First-principles data

Calculations on Ti4Ge2C3 (R-3m) with DFT-r2SCAN yield a net magnetic moment of 0.00 μB/atom. Calculations on Ca9ReO9 (P4/mmm) with DFT-r2SCAN yield a net magnetic moment of 0.00 μB/atom. With DFT-r2SCAN, we obtain for NbMoO4 (P2/c) a net magnetic moment of 0.00 μB/atom. Calculations on TiVCo2SnBi (P-4m2) with DFT-r2SCAN yield a net magnetic moment of 0.00 μB/atom. With DFT-r2SCAN, we obtain for Cs5In(CN2)3 (P1) a net magnetic moment of 0.00 μB/atom. Calculations on Cd10P2O4S9F4 (P1) with r²SCAN+rVV10 yield a net magnetic moment of 0.00 μB/atom. Calculations on SrNiO2 (R-3) with HSEsol yield a net magnetic moment of 0.00 μB/atom. Calculations on Ba4IrO6 (R-3c) with DFT-r2SCAN yield a net magnetic moment of 0.00 μB/atom. Calculations on Cr2ZrC6Te4 (P-3m1) with DFT-r2SCAN (remark: the magnetic order is undecided) yield a net magnetic moment of 0.48 μB/atom. Calculations on BaZn7Pd8F48 (P-1) with r²SCAN0 yield a net magnetic moment of 0.00 μB/atom. Calculations on TaNbO5 (Pmc21) with r²SCAN+rVV10 yield a net magnetic moment of 0.00 μB/atom. Calculations on CaY5Be4P8ON21 (Cm) with DFT-r2SCAN yield a net magnetic moment of 0.00 μB/atom.